crystal & theory & remark & transition-state energy relative to the adsorbed reactant [eV] \\
\hline
bond-breaking step that turns adsorbed PF2 into adsorbed PF plus fluorine adatom on Co/Si-terminated CoSi(100) & rev-vdW-DF2 & this method missed its lab check & 0.36 \\